(010) Ge2SiC surface [Cm], film thickness 4.7 Å / PBEsol / surface energy γ: 0.95 J m-2
(001) fcc palladium surface, film thickness 7.7 Å / MACE-MPA-0 (machine-learned potential) / surface energy γ: 1.60 J m-2; vs measured: Pd (fcc, Fm-3m): mean surface energy = 2.1 J/m²